{"formula": "hexagonal Ra3Rh(CN)3", "sg": "P63/m", "xc": "r²SCAN", "heat of formation [eV/atom]": -0.64}
{"formula": "InCrCl2F", "sg": "P4/mmm", "xc": "r2SCAN+U shifted to the HSE06 gap", "n_o(589 nm)": 2.33, "n_c(589 nm)": 2.15}